When a two-dimensional crystal of HfTe₂ (hafnium ditelluride) [P-3m1, No. 164] (1-layer) is calculated with r²SCAN (remark: doubtful: it includes the strain energy of another functional's geometry), the formation enthalpy is -1.0 eV atom⁻¹. We ran PBE on AlAs₂Ga₃P₂ [Cm, No. 8] and found that its lattice parameter a is 13.19 angstrom, its unit-cell parameter b is 3.977 angstrom, its cell length c is 6.883 angstrom, its density is 4.183 g/cm3, its average distance from each atom to its closest neighbor is 2.412 angstrom and its interaxial angle β in the conventional cell is 100.0 °. When the (11-20) surface of MgZnSe2 [R3m] (10.2 Å film) is calculated with WC, the E_vac − E_CBM is 3.8 eV. We ran PBEsol on L10 CuNi (remark: doubtful) and found that its average DOS within approximately ±0.2 eV of the Fermi level is 1.146 states/eV per atom.